We ran WC on YMoGe (space group P4/nmm) and found that its electronic density of states near the Fermi level (within about 0.2 eV) is 0.827 states/eV per atom, its near-EF spin polarization is -12.55 % and its largest atomic spin magnetic moment is 0.041 μ_B.